Calculations on Si at the Ir/β-Si3N4 coincidence phase boundary, (111) plane of Ir against (0001) plane of β-Si3N4 (1.60 nm² of interface per solute atom, surface cell ratio 25:3, relative rotation 30°, residual Si3N4 strain 3.2% / 3.2%) with RPBE (remark: not checked against measurements; an idealized interface, with no sites tried inside the Si3N4) yield a lowest segregation energy, referenced to a substitutional site in bulk Ir (negative values favour segregation) of -1.33 eV.

With r²SCAN ΔSCF on HSE06 geometries, we obtain for an O atom (bonded to 1 Si at 1.63 Å and 2 Al at 1.84 to 2.15 Å; 2.7 Å from the defect's centre; 0.3 Å into the amorphous SiO2 from the interface) at an O vacancy with added 2 H (charge 0; 1.3 Å into the amorphous Al2O3 from the interface) in a stack of amorphous Al2O3 on an amorphous SiO2 substrate (remark: atoms' shifts narrowly missed their lab check; one small model of the interface) an O 1s BE shift vs. the same atom without the defect of -0.29 eV.

Calculations on Ru at the (114)[1-10] Σ9 STGB of fcc Cu (substitutional at Cu site, 3.69 solute atoms/nm²) with r²SCAN + Landauer transport (remark: this method missed its lab check on pure metals' clean boundaries; a lower structure may exist; may not be converged) yield a solute-induced increase in specific grain boundary resistance of 0.27 fΩ m², a specific resistance of 0.388 fΩ m², an electron reflection coefficient R (mean) of 30.5 % and a G/A (Landauer) of 0.7872 ×10¹⁵ S/m².

With rev-vdW-DF2, we obtain for the reaction Ni(dmap)2* → Ni(CH3N(CH3)CHCH(CH3)O)(dmap)* + H* on Ni/Si-terminated NiSi(111) precovered with 3.9 I per nm² (1.54 nm² cell, dmap: 1-dimethylamino-2-propoxide) (remark: the barrier may be far too high, as the path may not begin at the reactant's lowest pose; the layer rearranges into a higher form than its reference, and a lower one may exist) a length of the breaking C-H bond in the transition state of 2.29 angstrom, a magnitude of the imaginary vibrational wavenumber at the saddle point, slab kept rigid of 109 cm^-1, a total net Bader charge of the adsorbed species in the TS geometry of -1.30 e and a ZPE correction to E_a,fwd of -0.12 eV.

Calculations on gaseous LaCl2(OtBu) (name: (tert-butoxo)dichlorolanthanum) with binary-encounter-Bethe (BEB) theory on Hartree-Fock orbitals with an ωB97M-V threshold (remark: not checked against measurements) yield a total electron impact ionisation cross-section at 70 eV of 22.9 Å², a total electron impact ionisation cross-section at 100 eV of 22.3 Å², a total electron impact ionisation cross-section at 200 eV of 17.7 Å², a total electron impact ionisation cross-section at 500 eV of 10.3 Å² and a total electron impact ionisation cross-section at 1000 eV of 6.26 Å².

Calculations on the reactant complex of the gas-phase oxidative addition Ru(CH3)Cp(CO) + Cl2 → Ru(CH3)CpCl2(CO) (spin singlet) with r²SCAN-D4//ωB97X-D3(BJ) (remark: not checked against measurements) yield a 298 K enthalpy referenced to the isolated reactants of -118.8 kJ mol⁻¹.

With HSE06, we obtain for polar orthorhombic HfO2 (space group Pca2_1) with 6.25% of the cations replaced by La and 6.25% by V (mechanically free, single Hf28La2V2O64 SQS, monodomain, long axis as 1, polarization as 3, sign of P taken from the fluorite reference) (remark: not checked against measurements) a stiffness matrix element C11 of 256 GPa, a stiffness matrix element C22 of 355 GPa, a stiffness matrix element C33 of 378 GPa, a stiffness matrix element C23 of 125 GPa, a stiffness matrix element C13 of 79 GPa and a stiffness matrix element C12 of 96 GPa.

With optB88-vdW//rev-vdW-DF2, we obtain for Al(EtCp)(CH3) adsorbed on Al-terminated NiAl(100) (remark: the same calculation in rev-vdW-DF2 missed its lab check; an adsorbate's ring lies on the surface, and has nearly left its metal; some starts fell apart, so it may be short-lived) a formation energy relative to Al(s), CH4(g) and H2(g) of 5.06 eV.

Calculations on Zn on B's site in BN (F-43m) (net spin 1 μB at charge 0 and 0 μB at charge -1) with HSE06 yield a charge-state transition level (0/-) referenced to the VBM of 0.86 eV and a charge-state transition level (0/-) under the CBM of 4.93 eV.

Calculations on the vacancy-sodium pair (VS–NaZn) in cubic zinc sulphide (charge -1, atom: S with 3 Zn at 2.28 Å and 1 Na at 2.63 Å, 2.6 Å from the defect) with r²SCAN ΔSCF (remark: such values missed their lab check, which had only other elements) yield a ΔE_B(S 2p) relative to the perfect crystal of -0.96 eV, an initial-state contribution to the S 2p core-level shift relative to the perfect crystal of -1.07 eV and a final-state term of the S 2p CLS (referenced to the defect-free bulk) of 0.11 eV.

Calculations on cleavage along a (100) plane doped with Cr at Mo sites in Mo (molybdenum) (Im-3m) (1 Cr per 4 primitive in-plane unit cells (planar density 2.52 × 10¹⁴ cm⁻²), electrically neutral cell, fracture plane between layers initially 1.58 Å apart) with PBEsol on rescaled r²SCAN geometries (remark: not checked against measurements; may be of another magnetic state) yield a change in unrelaxed cleavage energy per Cr atom with respect to the pristine crystal of -0.50 eV, a peak cohesive stress in unrelaxed cleavage, approximated by the stress at r2SCAN's peak-stress opening of 42.1 GPa and a relative change in peak traction compared with the pure crystal, estimated at the r2SCAN peak opening of -0.2 %.

With PBE0-D3(BJ)//ωB97X-D3(BJ), we obtain for the gas-phase dissociative electron attachment e⁻ + MgCp(tBu) → MgCp + tBu⁻ (remark: not checked against measurements) a thermodynamic threshold (T = 0 K) of 2.13 eV.

Calculations on a silicon vacancy close to the Si(111)/SiO2 interface (4.7 Å on the Si side of interface 2, site bonded to 4 Si atoms) with HISS (remark: one site in one model; the same calculation in HSE06 missed its lab check) yield a U_eff = E(q+1) + E(q−1) − 2E(q) at q = 0 of 0.84 eV and a U_eff = E(q+1) + E(q−1) − 2E(q) at q = -1 of 0.66 eV.

With rev-vdW-DF2//r²SCAN+rVV10, we obtain for the etch step (*Ge)GeF3 + H2O(g) → *GeH + GeF3(OH)(g) (H2O breaking the last Ge-Ge back bond; once the site has reacted with 2 F2) on F/Ge(111) at a coverage of one F on every top-layer Ge atom (simulation box with 1.25 nm² in-plane area) (remark: r2SCAN+rVV10 missed its lab check on barriers; a higher saddle may lie on the way; an adsorbed atom starts beneath the surface; other bonds change too) an E_act (adsorbed reactants → TS) of 0.84 eV, a saddle-point energy relative to the separated-reactant asymptote of 0.16 eV and an overall energy barrier (largest increase from any state to a subsequent one, including desorption) of 0.84 eV.

Calculations on silicon interfacial diffusion at the coincidence-lattice interface of Cu(111) against Si3N4(0001) in its β phase (9:1 lattice match, 0° rotation, strains of -0.3% and -0.3% in Si3N4) with r²SCAN (remark: this method missed its lab check; an idealized interface) yield a Q along [-101] (formation + migration) of 1.83 eV and a Q along [1-21] (formation + migration) of 1.83 eV.

Calculations on a 4-layer stack of MoSi2N4 in AbBcBbA CaAbAaC AbBcBbA BcCaCcB stacking (sites lettered from the bottom, anions in capitals) with LDA (remark: not checked against measurements) yield a vdW gap d_vdW between layers 1 and 2 from the bottom (atomic plane to atomic plane) of 2.997 angstrom, a vdW gap d_vdW between layers 2 and 3 from the bottom (atomic plane to atomic plane) of 2.995 angstrom and a vdW gap d_vdW between layers 3 and 4 from the bottom (atomic plane to atomic plane) of 2.998 angstrom.